{"compound": "tetragonal Pt4Ta3", "space_group": "No. 139", "system": "(110)-oriented surface, 9.5 Å thick film", "method": "DFT (PBEsol)", "density of states within about 0.2 eV of the Fermi energy [states/eV per atom]": 0.610}
{"compound": "rhombohedral As8Au3Ni", "space_group": "No. 148", "method": "r2SCAN+SOC", "density of states within about 0.4 eV of the Fermi energy [states/eV per atom]": 0.404}
{"compound": "ZnGePAs", "space_group": "Cc", "system": "Se substituting for P, 1 in 8", "method": "PET-OMat-S (machine-learned potential)", "substitutional energy [eV]": 0.0}
{"compound": "tetragonal C4Mo3Ta3", "space_group": "No. 99", "method": "hybrid DFT (HSE06)", "remark": "doubtful: it includes the strain energy of another functional's geometry", "formation enthalpy [eV atom⁻¹]": -0.4}
{"compound": "orthorhombic B4Nb3", "space_group": "No. 71", "system": "(010)-oriented surface, 8.2 Å thick film", "method": "BEEF-vdW", "work function φ [eV]": 4.6, "observed": "B4Nb3 (Immm): work function = 3.89 eV (298 K)"}
{"compound": "orthorhombic AlFe2Pt3", "space_group": "No. 65", "method": "DFT (PBEsol)", "unit-cell edge length a [angstrom]": 3.882, "b lattice parameter [angstrom]": 11.67, "c [angstrom]": 7.245, "mass density [g/cm^3]": 14.66, "mean nearest-neighbor separation [angstrom]": 2.628, "shortest interatomic contact [angstrom]": 2.619}
{"compound": "In2SiS", "space_group": "P-4m2", "method": "PET-OMAD-S+D3(BJ) (machine-learned potential)", "elastic tensor component C44 [GPa]": 30.21, "νH": 0.326, "longitudinal sound speed in the polycrystalline material [km s⁻¹]": 4.224, "transverse acoustic velocity vT in polycrystalline form [km s⁻¹]": 2.146, "θD^el [K]": 241.7}
{"compound": "monoclinic AgBO2", "space_group": "No. 15", "system": "(001)-oriented surface, 9.5 Å thick film", "method": "r2SCAN+rVV10", "remark": "doubtful: it includes the strain energy of another functional's geometry", "surface formation energy [J m-2]": 0.8}
{"compound": "monoclinic Cd3Se5TeZn3", "space_group": "No. 8", "system": "neutral Te-on-Se antisite (site 2 of 5), cell size N_atoms = 36", "method": "DFT (LDA)", "computed widest DOS gap near the Fermi level EF [eV]": 0.487, "computed HOMO-LUMO energy gap ΔEHL [eV]": 0.487}
{"compound": "NiAs-type SeTi", "system": "(11-20)-oriented surface, 10.1 Å thick film", "method": "DFT (PBEsol)", "work function φ [eV]": 3.8}
{"compound": "TiNb2Mo3", "space_group": "Amm2", "system": "(010) surface, 4.6 Å film", "method": "AM05", "remark": "doubtful: it includes the strain energy of another functional's geometry", "surface formation energy [J m-2]": 2.7}
{"compound": "triclinic F4H5InNO", "space_group": "No. 2", "system": "neutral vacant H site (site 3 of 5), cell size N_atoms = 24", "method": "evGW@r2SCAN", "remark": "doubtful", "computed widest DOS gap near the Fermi level EF [eV]": 7.232}